wurtzite BP (space group P6₃mc, hexagonal) was studied in DFT-LDA, where its theoretical band gap equals 0.89 eV. In the lab, BP (adamantine, F-43m) shows a band gap of 2.0 eV (300 K).